First-principles data

With MS0, we obtain for an In3AgAu6(100) slab (space group P21/m) (8.2 Å thin film) (remark: doubtful: it includes the strain energy of another functional's geometry) a surface energy per unit area of 0.59 J/m2.

With optB86b-vdW, we obtain for the (010) surface of La2SnO5 (space group Pbam) (9.7 Å film) (remark: doubtful: it includes the strain energy of another functional's geometry) a surface energy per unit area of 1.51 J/m2.